Computed values

Formula; Symmetry; Case; Method; Result
Au2BeSiTe4; I-4; -; TASK; computed direct band gap 0.958 eV
K2NaLiS2; P-4m2; -; DFT (PBEsol); formation energy from the elements -1.2 eV/atom
MnCr2Se4; P-1; -3% biaxial strain in the (001) plane; PBEsol+SOC; total magnetic moment per atom 0.0 Bohr magnetons per atom
TaNi3 intermetallic; P63/mmc; -; DFT (PBEsol); D(E) averaged from about 0.2 eV below to about 0.2 eV above E_F 0.510 states/eV per atom